Calculations on the boron–nitrogen complex (B_Si–N_O) in orthorhombic disilicon dinitride oxide (No. 36) (charge +1, spin 1/2, about C1 symmetry, nucleus: Si with 1 O at 1.60 Å and 3 N at 1.70 to 1.81 Å, 2.68 Å from the atom with the most spin) with DD-PBE0 on HSE06 geometries yield a Voronoi spin population of the atom of 0.017 electrons.
Calculations on AlN (wurtzite), O content 6.25% of anion sites, compensating cation vacancies 2.08% of cation sites ((0001) film at +2% biaxial strain, Al47N45O3 cell, lowest unconstrained path found for polarization reversal in 48 formula units) with HSE06 on r²SCAN+rVV10 geometries (remark: not checked against measurements) yield a ΔEsw (switching barrier) of 72.5 meV per formula unit.
Calculations on polar orthorhombic (Pca21) ZrO2 with La on 6.25% of the cation sites and Nb on 6.25% of the cation sites (clamped to the polar phase's (001) plane at 0% biaxial strain, in its own lowest orientation, one quasi-random Zr28La2Nb2O64 cell) with HSE06 on r²SCAN+rVV10 geometries (remark: not checked against measurements) yield a calculated E_gap (counting any defect levels) of 4.63 eV.
With r²SCAN+rVV10, we obtain for the band of the Si-O stretch of O bonded to Hf and Si (mixed with the Hf-O stretch of O bonded to Hf and Si; one mode per cell) at the reacting site before the step O-HfCl3* + H2Se → O-HfCl2(SeH)* + HCl (earlier: HfCl4 binds at O-H and loses Cl as HCl) on Q³ α-cristobalite SiO₂(101) surface (4.9 SiOH nm⁻²) (cell area 1.6 nm²) (remark: such values missed their lab check in r2SCAN+rVV10) a harm. freq. of 1029 1/cm and a harmonic wavenumber ν̃ of the deuterated analogue (D instead of H) of 1031 1/cm.
With BEEF-vdW on rev-vdW-DF2 geometries, we obtain for an ordered monolayer of the phosphonic acid C18H39O3P (R-PO(OH)2 → RPO3H* + H*, R = octadecyl, H* on a surface anion) on unpassivated (010) face of β-Ga₂O₃ (remark: not checked against measurements; the uncoated surface has a lower, rebuilt form; a small difference, which magnifies errors; at one density or more, protons moved, so the layer isn't quite the equation's product; at one density or more, includes a rearrangement of the surface) a ΔE_rxn per additional molecule for a coverage change from 1.46 to 2.91 nm⁻² (exothermic if negative) of -3.8 eV and a ΔE_rxn per additional molecule for a coverage change from 2.91 to 4.37 nm⁻² (exothermic if negative) of -3.0 eV.
With HSE06 on r²SCAN geometries, we obtain for an In atom (bonded to 6 O at 2.17 to 2.45 Å) in amorphous ternary oxide containing indium and zinc in a mole ratio of 1 to 1 (undefected host, quenched structure no. 5) (remark: such values missed their lab check, which had only other elements; a learned potential made the glass) a ¹¹⁵In nuclear quadrupole coupling constant (C_Q) of -127 MHz.
Calculations on the manganese–nitrogen complex (Mn_Ga–Nᵢ) in gallium nitride (charge 0, spin 5/2, about C1 symmetry, nucleus: Ga with 4 N at 1.91 to 1.96 Å, 3.38 Å from the atom with the most spin) with HSE06 hybrid DFT (remark: a state with opposed spins is lower; not HSE06's ground state) yield a ⁶⁹Ga quadrupolar coupling constant CQ of 33.4 MHz, an EFG asymmetry parameter η of 0.34, a Voronoi spin population of the atom of 0.036 electrons, an atomic s spin population ρs (PAW sphere) of 0.010 electrons, a PAW-sphere p spin population of the atom of 0.031 electrons and a d contribution to the site's PAW-sphere spin magnetisation of 0.008 electrons.
With DFT-LDA, we obtain for polar orthorhombic (Pca21) Hf0.75Zr0.25O2 with Y on 12.5% of the cation sites and compensating vacancies on 3.12% of the O sites (stress-free, one quasi-random Hf21Zr7Y4O62 cell, single domain, axis 1 the long one and 3 along the polarization as counted from fluorite) (remark: not checked against measurements) a C11 of 362 GPa, a C22 of 393 GPa, a C33 of 396 GPa, a C23 of 142 GPa, a C13 of 133 GPa and a C12 of 160 GPa.
Calculations on a trivalent carbon defect bonded to three silicon atoms near the interface of SiO₂ on the polar faces of 4H-SiC (0.8 Å into the 4H-SiC from interface 2, the C face, (000-1), of 4H-SiC against SiO2, total charge 0, reaction: C-H + NH3 → C-NH2 + H2) with r²SCAN + harmonic transition-state theory (remark: one path at one site in one model; only H's modes are counted, with one too many at the saddle; no tunnelling; not checked against measurements) yield a forward H/D kinetic isotope effect at 125 °C of 2.2, a forward H/D kinetic isotope effect at 400 °C of 1.5, a kH/kD for the reverse reaction at 125 °C of 0.5 and a kH/kD for the reverse reaction at 400 °C of 0.8.
Calculations on diffusion of the interstitial B along the (211) twin boundary in θ-CuAl2 with RPBE (remark: not checked against measurements) yield an E_segr vs the same defect in bulk CuAl₂ (<0 = bound) of -0.52 eV.
With a mean-field microkinetic model on optB88-vdW//rev-vdW-DF2 (worse than guessing on published processes), we obtain for MoCl₄/SiH₄ thermal ALD of MoSi₂ on Mo/Si-terminated tetragonal MoSi₂(110) (doses: 10 Pa for 2 s then 100 Pa for 10 s, with 5 s purges) (remark: this model missed its lab check; a dose's limit may be the assumed depth at some temperatures) a lower limit of the ALD temperature window (scanned from 50 to 400 °C) of 200 °C and a highest temperature of the ALD window, scanned from 50 to 400 °C of 400 °C.
With one-shot HSE06 on r²SCAN+rVV10 orbitals and geometries, we obtain for a free-standing (011) film of 8 cation layers cut from polar orthorhombic (Pca21) ZrO2 (polar axis c, with 3 H2O taken up on each face and 1 × (H⁺ taken off on the positive face and H⁺ added on the negative face) per 38 Å² cell) (remark: not checked against measurements; the bare film is only metastable; some molecules are loosely bound and turn easily; sensitive to the arrangement of H) an IE shift vs. bare film (from bulk Ev, avg. of both faces) of 0.21 eV.